Compound & Space group & Case & Method & Remark & Result & measured \\
\hline
Mg$_{2}$Mn$_{3}$O$_{8}$ & No. 12 & - & r2SCAN meta-GGA & - & net moment 0.69 μB per atom & - \\
BaAgAs & No. 194 & (11$\bar{2}$0) surface plane, film thickness 6.8 Å & PET-OMAD-S (machine-learned potential) & - & surface energy 0.77 J/m² & - \\
SiC & Cm & - & GFN1-xTB (tight binding) & - & density of states within about 0.4 eV of the Fermi level 0.130 states/eV per atom & - \\
BiSbSTe$_{2}$ & - & two-dimensional (2D) nanosheet & vdW-DF2 & - & electron affinity 4.45 eV & - \\
cinnabar HgTe & - & (10$\bar{1}$0) surface plane, film thickness 13.7 Å & DFT (PBE) & - & calculated smallest direct gap 0.723 eV & bulk HgTe (F-43m): band gap = 0.0 eV (300 K) \\
HfZrO$_{4}$ & No. 7 & (010) surface plane, film thickness 5.0 Å & DFT (PBEsol) & - & mean distance to the nearest neighbour 1.999 Å; distance between the film's outermost nuclei 4.186 Å; shortest distance between two atoms 1.950 Å & - \\
SnSi2C3 & P3m1 & neutral Sn vacancy, 24-atom cell & PW91 & doubtful: the moment doesn't fit the electron count, so bands are partly filled on this k-mesh & net spin moment of the cell 1.123 μB; largest spin moment on one atom 0.228 μB & - \\
In$_{2}$BAs$_{3}$ & No. 156 & (11$\bar{2}$0) surface plane, film thickness 8.0 Å & DFT (PBEsol) & - & electron affinity 4.20 eV & - \\
CdHg$_{3}$Te$_{4}$ & No. 215 & arsenic replacing tellurium (As$_\text{Te}$), 6.25% As substitution & DFT (PBE) & - & calculated gap between filled and empty levels 0.000 eV & - \\
Zn$_{2}$As$_{3}$I & No. 15 & (001) surface plane, film thickness 11.6 Å & PET-MAD-S 1.6 (machine-learned potential) & - & surface energy 0.80 J/m² & - \\
RuNiSi$_{4}$ & No. 123 & (101) surface plane, film thickness 6.4 Å & DFT (PBE) & - & mean distance to the nearest neighbour 2.330 Å; distance between the film's outermost nuclei 4.521 Å; shortest distance between two atoms 2.271 Å & - \\
SnGe$_{2}$ & No. 156 & - & DFT (PBEsol) & - & volume 26.7 Å³ per atom & - \\